Computed values

Sc3Ru3Ge2Si in P-62m, #189
functional: HSE06
remark: doubtful: it includes the strain energy of another functional's geometry
heat of formation: -1.08 eV per atom

NaScSeTe in I2_12_12_1, #24
functional: SCAN+rVV10
calculated Eg^dir: 2.434 eV